BEEF-vdW predicts that YLuZr2Co2Ni2Al2 (space group Pmm2) (remark: doubtful: it includes the strain energy of another functional's geometry) has an energy of mixing ΔE_mix (reference states: YZrCoNiAl and LuZrCoNiAl, both in space group Pmm2) of -0.926 meV atom⁻¹.